At the PBEsol on HSE06 geometries level, a pair made of a Ca-on-Al substitution and a Ga-on-Al substitution in alpha-alumina (R-3c, No. 167) (charge 0, spin 1/2, about C1 symmetry, nucleus: Ca with 6 O at 2.08 to 2.32 Å, part of the defect, 4.13 Å from the atom with the most spin) shows a C_Q(⁴³Ca) of -4.75 MHz and a N↑ − N↓ in the atom's Voronoi cell of 0.013 electrons.
At the TASK level, interstitial O near the interface of monoclinic ZrO2(001) on amorphous SiO2 (3.6 Å into the monoclinic ZrO2 from interface 1, bonded to 1 O + 3 Zr at charge +2, bonded to 3 Zr at charge -2) (remark: one site in one model; a metastable level in HSE06; the defect moves or rebonds away from this site; its depth differs with its charge; the same calculation in HSE06 missed its lab check) shows a +1/0 transition energy with respect to the valence-band top of monoclinic ZrO₂ of 0.36 eV and a 0/-1 transition energy with respect to the valence-band top of monoclinic ZrO₂ of 1.91 eV.
According to LAK on r2SCAN geometries, a Zn atom (bonded to 4 O; 3.78 Å from the defect) at an O vacancy holding two H (charge 0; as two H on metals; the missing O was bonded to 1 In and 3 Zn; nearest metals Zn at 1.9 Å, Zn at 2.0 Å, In at 2.1 Å, Zn at 2.7 Å and Zn at 2.9 Å) in amorphous In-Zn-O with In:Zn = 1:2 (remark: such values missed their lab check; a learned potential made the glass) has an electric quadrupole interaction constant C_Q(⁶⁷Zn) of 22.1 MHz.
According to r2SCAN+rVV10//rev-vdW-DF2, the reaction MoO2I2(g) → Mo(s) + I2(g) + O2(g) (remark: this method missed its lab check, putting depositions too far uphill) has an electronic contribution to the reaction energy of 5.47 eV, a Gibbs free energy change at 200 °C for gaseous reactants and products each at 1 bar of 4.88 eV, a Gibbs free energy change at 300 °C for gaseous reactants and products each at 1 bar of 4.77 eV and a Gibbs free energy change at 400 °C for gaseous reactants and products each at 1 bar of 4.65 eV.
At the GGA-PBEsol level, a 4-atom Cu cluster on Si(100)-(2×1), with one H on each dimer atom (unreacted with the surface) (remark: the same calculation in r2SCAN+rVV10 missed its lab check; an atom lies within the surface; rests on an intact structure that is metastable against reacting with the surface; the flat form isn't level) shows a relative energy of the upright or heaped isomer with respect to the flat-lying isomer of 0.08 eV.
According to HSE, a Rh-on-Hf substitution in HZO (Pc, No. 7) (polar o-phase, layer-ordered Hf/Zr (alternating (001) planes), q = +1, S = 1 state, quasi-C1 symmetry) has a total hafnium spin population of 0.00 electrons, a total oxygen spin population of 0.90 electrons, a total rhodium spin population of 1.09 electrons and a total zirconium spin population of 0.01 electrons.
According to r2SCAN+rVV10//rev-vdW-DF2, CH₃CH(CH₃)NC(CH₂)NC(CH₂)CH₃ on η2-CuAl(001) with mixed Al/Cu termination (cell axes ordered b < c < a) (remark: the same calculation in rev-vdW-DF2 missed its lab check) has an E_form (ref. CH₄(g), NH₃(g), H₂(g)) of 6.81 eV.
At the PBEsol on HSE06 geometries level, Mn on Ga's site next to Sc on Ga's site in wurtzite GaN (P63mc) (charge -1, spin 5/2, about Cs symmetry, nucleus: Ga with 4 N at 1.90 to 1.96 Å, 3.18 Å from the atom with the most spin, mean of 2 alike) (remark: the isotropic part lacks core polarization) shows a ⁶⁹Ga isotropic hyperfine coupling of 11.5 MHz and a Ga-69 dipolar hyperfine constant A_dip (A∥ = A_iso + 2A_dip) of 0.57 MHz.
According to r2SCAN+rVV10, a single Cu adatom on Al(111) with Ir in a quarter of its top layer (remark: a lower site may have been missed; the adatom is metastable, as it's lower once it enters or rearranges the surface; the adatom is partly embedded, or the surface buckles under it; probably depends on the cell's size; the added element's arrangement is assumed) has an adatom–Al bond length (shortest) at the most stable site of 2.40 Å, a Δz from the clean surface's topmost atom, at the most stable binding site of 0.73 Å and a magnitude of the adatom's Hirshfeld magnetic moment (spin only) at the lowest-energy site of 0.00 μB.
According to r2SCAN+rVV10, initially bare anatase TiO2(001), after adsorbing 3.1 HBr per nm² (1.28 nm² cell) (remark: a rebuilt layer, which a real surface needn't reach; from a provisional projection; the starting surface has a lower form) has an initial-state average ICOHP of the back bonds to Ti left unbroken, for surface O that gains 1 added H neighbours of -7.91 eV and a mean ICOHP per intact O–Ti back bond in the modified surface, surface O carrying 1 added H of -6.86 eV.
According to r²SCAN, an O atom (bonded to 1 In, 1 Ga and 1 Zn; 2.91 Å from the defect) at an O vacancy holding one H (charge -1; as H on metal; the missing O was bonded to 1 In and 3 Zn; nearest metals Zn at 1.7 Å, Zn at 1.9 Å, In at 2.0 Å, Zn at 2.1 Å and Zn at 3.3 Å) in amorphous In-Ga-Zn oxide (In:Ga:Zn = 3:1:2) (remark: not checked against measurements; a learned potential made the glass; it may ionize in a larger cell; metals trap two of the electrons, and in HSE06 such forms are almost never as stable as charge +1; without the cell's charged background, about 0.2 eV higher per unit of positive charge; with the core hole its sign may differ) has an O 1s binding energy shift without final-state effects, relative to the O average in the defect-free film of 0.22 eV and an O 1s binding energy shift in the initial-state approximation, relative to the same atom without the defect of 0.30 eV.
At the PBEsol ΔSCF on HSE06 geometries level, an O atom (bonded to 3 Hf at 2.06 to 2.14 Å; 1.9 Å from the defect's centre; 6.9 Å into the amorphous HfO2 from the interface) at an O vacancy (charge +2; 6.6 Å into the amorphous HfO2 from the interface) in a stack of Si(001)–HfO₂ interface (remark: atoms' shifts narrowly missed their lab check; one small model of the interface; not converged with the cell's size) shows an O 1s BE shift vs. the same atom without the defect of 0.68 eV and a contribution of initial-state effects to the oxygen 1s XPS shift compared with the same atom without the defect of 0.70 eV.